DFT results

We ran PBE0-D3(BJ) on gaseous Mo(nPr)F5 and found that its permanent dipole moment is 3.24 D, its HOMO eigenvalue is -8.92 eV, its calculated ε_LUMO − ε_HOMO is 4.39 eV, its zero-point vibrational energy (ZPVE) is 279.9 kJ/mol, its standard molar entropy at 298 K is 444 J/(mol K) and its harmonic wavenumber of the strongest infrared band is 726 cm^-1. We ran scalar-relativistic r²SCAN on an isolated pair of neutral He and Bi atoms (lowest electronic state found, positive if the Bi end is positive) and found that its dipole moment with the atoms 1.4 Å apart is -1.07 D, its dipole moment with the atoms 1.5 Å apart is -0.93 D, its dipole moment with the atoms 1.6 Å apart is -0.81 D, its dipole moment with the atoms 1.8 Å apart is -0.60 D, its dipole moment with the atoms 2 Å apart is -1.56 D and its dipole moment with the atoms 2.2 Å apart is -1.15 D. We ran scalar-relativistic r²SCAN on an isolated N⁰–Mo⁰ atom pair (lowest electronic state found, positive if the Mo end is positive) and found that its dipole moment with the atoms 1 Å apart is -2.06 D, its dipole moment with the atoms 1.1 Å apart is -1.14 D, its dipole moment with the atoms 1.2 Å apart is -0.16 D, its dipole moment with the atoms 1.3 Å apart is 0.79 D, its dipole moment with the atoms 1.4 Å apart is 1.65 D and its dipole moment with the atoms 1.5 Å apart is 2.39 D. We ran scalar-relativistic r²SCAN on an isolated S⁰–I⁰ atom pair (lowest electronic state found, positive if the I end is positive) and found that its dipole moment with the atoms 0.25 Å apart is 4.46 D, its dipole moment with the atoms 0.3 Å apart is 0.79 D, its dipole moment with the atoms 0.35 Å apart is 4.16 D, its dipole moment with the atoms 0.4 Å apart is -2.93 D, its dipole moment with the atoms 0.45 Å apart is -2.68 D and its dipole moment with the atoms 0.5 Å apart is -3.04 D.